Calculated properties

[r2SCAN+rVV10//rev-vdW-DF2] the reaction H2* → 2 H* on Ru(0001) precovered with 2.9 PF3 per nm², 1.02 nm² cell (remark: not checked against measurements): ΔE_r (each adsorbed species calculated separately) = -0.64 eV
[PBEsol on rescaled r2SCAN geometries] Ni2Al3 in P-3m1, no. 164, one P atom captured by the Al monovacancy, lowest-energy V_Al site, P coordination: 5 Ni + 6 Al, incl. E_f(V_Al), μ_P from PH3 with H2 released, μ_Al from pure Al (remark: not checked against measurements): solution energy without ZPE correction = 0.23 eV, solution energy including r2SCAN zero-point energy = 0.04 eV
[DFT (r2SCAN)] zinc blende GaAs in F-43m, no. 216, helium at an interstitial site (He_{i}), in the lowest-energy configuration along its migration path (remark: this method missed its lab check): principal value of the isotropic elastic dipole tensor, P, for q = 0 (positive = expansive) = 2.0 eV
[detailed balance with unit sticking on optB88-vdW//rev-vdW-DF2] RuO2 adsorbed on Al/Ru-terminated RuAl(110) (remark: the same calculation in rev-vdW-DF2 missed its lab check on binding energies): log10 of the desorption rate constant in s⁻¹ at 200 °C = -37.8, log10 of the desorption rate constant in s⁻¹ at 300 °C = -28.0, log10 of the desorption rate constant in s⁻¹ at 400 °C = -21.3
[one-shot HSE06 on r2SCAN+rVV10 orbitals and geometries] unsupported (01-11)-oriented slab of 6 cation layers from the P-3m1 hexagonal polymorph of La2O3, 3 × (O → 2 F) on every face per 55 Å² cell, 2×1 surface cell, indices w.r.t. the 3.9 × 3.9 × 6.1 Å cell (remark: not checked against measurements; the k-mesh can miss a band edge): energy from the valence band maximum to the vacuum level (average of both surfaces) = 7.26 eV, electron affinity E_vac − E_C (avg. of both sides) = 1.75 eV, computed bandgap energy (counting any surface states) = 5.52 eV
[r2SCAN+rVV10] amorphous GeSe2, reaction Se-Se + H2S → Se-SH + H-Se of one molecule with one Se-Se bond, at one 2.34 Å bond picked for a low transition state and for a low product, with the attacked Se bonded to 1 Se and 1 Ge, and the leaving Se to 1 Se and 1 Ge at an angle of 101° to the bond (remark: barely checked against measurements; a learned potential made the glass; other bonds change too; probably about 0.2 eV too low, to judge by coupled cluster on molecules; a higher saddle may lie on the way): activation energy relative to the molecule's lowest-energy state next to the bond = 1.20 eV
[RPBE] W interface diffusion at the Mo(110) ∥ TaN(0001) CSL interface (WC-type TaN, Ta termination), 15:14 heterointerface supercell, azimuthal angle 0.4°, misfit strain of 1.4% and -0.7% accommodated in TaN (remark: the same calculation in r2SCAN missed its lab check; an idealized interface): E_seg relative to the most stable bulk Mo site (negative = bound) = -0.01 eV
[DFT-PBEsol] Y-substituted AlN in the layered hexagonal phase, kept flat, with Y at 8.33% cation-site occupancy, in-plane lattice fixed to that of wurtzite (0001) at +2% biaxial strain, one Al44Y4N48 special quasirandom structure (remark: not checked against measurements): a-axis length = 3.238 Å, unit-cell edge c = 4.400 Å
[RPBE//rev-vdW-DF2] CH3OH* → CH2OH* + H* on Ir(100) (remark: not checked against measurements): ΔE_r (each adsorbed species calculated separately) = -0.27 eV
[r2SCAN on r2SCAN+rVV10 geometries] Co(0001) (clean surface), adsorbed product of the step WF6 → WF5* + F*, surface coverage 1.19 nm⁻² (remark: the product may have lower forms): WF after adsorption = 5.59 eV
[r2SCAN+rVV10 with HSE06 band edges] galena (PbS), copper at an interstitial site (Cu_{i}), under the most favourable growth conditions for the dopant, Δμ_Cu = 0 eV relative to the elemental phase (remark: a lower state may be missing; not checked against measurements): formation energy (charge +1, Fermi level at VBM) = 0.56 eV, defect formation energy with E_F halfway between the VBM and CBM = 0.97 eV
[DFT (r2SCAN)] amorphous gallium-zinc oxide (1:1 Ga:Zn), O atom (neighbours Ga at 1.83 Å (which has 4 O), Ga at 1.84 Å (4 O), Ga at 1.93 Å (4 O); 3.35 Å from the defect) at an O vacancy holding one H (charge +1; as H on metal; the missing O was bonded to 1 Ga and 2 Zn; nearest metals Zn at 1.7 Å, Zn at 2.0 Å, Ga at 2.9 Å, Ga at 3.0 Å and Ga at 3.4 Å) (remark: not checked against measurements; a learned potential made the glass; without the cell's charged background, about 0.2 eV higher per unit of positive charge; with the core hole its sign may differ): initial-state O 1s core-level shift (CLS) from the mean O binding energy in the defect-free film = 0.35 eV, initial-state contribution to the O 1s binding energy shift, referenced to the same atom with no defect present = -0.20 eV
[binary-encounter-Bethe (BEB) theory on G0W0 levels//ωB97X-D3(BJ)] gaseous B(OH2), name: aquaboron (remark: this method missed its lab check): maximum total electron-impact ionization cross section = 5.55 Å²
[HSE06-D3(BJ)//r2SCAN+rVV10] H-terminated Si(111) (one H per surface Si atom), etch step (*Si)3SiH + Br(g) → (*Si)3Si• + HBr(g) (Br• taking H), 1.15 nm² surface cell (remark: not checked against measurements; the product is barely a minimum): desorption energy of the gas-phase product = 0.31 eV
[DFT (r2SCAN)] Ta4N5 in I4/m, no. 87, zinc-on-tantalum substitution (ZnTa), rich limits from the elemental reference phases or the onset of spontaneous vacancy formation, neglecting secondary compound phases (remark: not checked against measurements): solution energy of Zn under Ta-rich conditions, relative to bulk Zn = 2.59 eV, solution energy of Zn under N-rich conditions, relative to bulk Zn = 0.63 eV
[HSE06 on r2SCAN geometries] amorphous InGaZnO4 generated with a cooling rate of 3 K/ps, O atom (bonded to 1 In, 1 Ga and 1 Zn; 3.05 Å from the defect) at an O vacancy with one H 2.4 Å away (charge -1; as H on metal; the missing O was bonded to 2 Ga and 1 Zn; the metals nearest to the vacant site are Zn at 1.4 Å, Ga at 1.4 Å, Ga at 2.0 Å, Zn at 3.4 Å and Zn at 3.7 Å) (remark: such values missed their lab check; a learned potential made the glass; it may ionize in a larger cell; metals trap two of the electrons, and in HSE06 such forms are almost never as stable as charge +1): ¹⁷O C_Q = 3.57 MHz